Calculated properties

Zn7BeTeSe7 (space group No. 160); the study of doping limits (r2SCAN, against HSE06's band edges); n-type pinning energy below the CBM 0.26 eV; E_pin(p-type) − E_VBM -0.42 eV
AgAl5S8 (space group No. 166); the study of doping limits (r2SCAN+rVV10, against HSE06's band edges); n-type pinning energy below the CBM 0.72 eV; E_pin(p-type) − E_VBM 0.47 eV; doping limit (lesser of n-type and p-type) 0.47 eV
NaLi2Mg6Ga3Te12 (space group No. 31); the study of doping limits (r2SCAN+rVV10, against HSE06's band edges); n-type pinning energy below the CBM 1.03 eV
K3BiO3 (space group I-43m); the study of doping limits (r2SCAN, against HSE06's band edges); n-type pinning energy below the CBM 0.41 eV
Tl4SrTe3 (space group No. 140); the study of doping limits (r2SCAN+rVV10, against HSE06's band edges); n-type pinning energy below the CBM 0.32 eV
BSe (space group No. 194); the study of doping limits (r2SCAN+rVV10, against HSE06's band edges); n-type pinning energy below the CBM -0.24 eV
KCuS (space group No. 62); the study of doping limits (r2SCAN+rVV10, against HSE06's band edges); n-type pinning energy below the CBM 0.52 eV; E_pin(p-type) − E_VBM 0.52 eV
willemite-type Zn2GeO4; the study of doping limits (r2SCAN, against HSE06's band edges); n-type pinning energy below the CBM -0.85 eV; E_pin(p-type) − E_VBM 1.38 eV
Bi2O3 (space group No. 129); the study of doping limits (r2SCAN+rVV10, against HSE06's band edges); n-type pinning energy below the CBM -0.72 eV
Sr4Zr2TiO8Se2 (space group Pc); the study of doping limits (r2SCAN, against HSE06's band edges); n-type pinning energy below the CBM -0.04 eV
AgAu3Sc4O8 (space group No. 51); the study of doping limits (r2SCAN, against HSE06's band edges); n-type pinning energy below the CBM 1.89 eV; E_pin(p-type) − E_VBM -1.34 eV
dmitryivanovite (CaAl2O4); the study of doping limits (r2SCAN, against HSE06's band edges); n-type pinning energy below the CBM 0.07 eV; E_pin(p-type) − E_VBM 1.58 eV